First-principles data

Cs₂FeCuH₆ in #164 was studied in r²SCAN shifted to the HSE06 gap, where its calculated absorption onset relative to the band gap equals 0.22 eV, its direct absorption edge (α = 10 μm⁻¹) equals 2.86 eV, its coefficient of direct absorption for 589 nm light equals 0.00 per μm and its theoretical maximum power conversion efficiency of a 0.5 μm thick solar cell from direct absorption equals 8.3 %.